hybrid DFT (HSE06) predicts that a neutral Ge-on-Zn antisite (5-fold site) in Sr2Zn3Ga4Ge (P-4m2) (30-atom cell) has a DOS within ~0.4 eV of E_F of 0.263 states/eV per atom.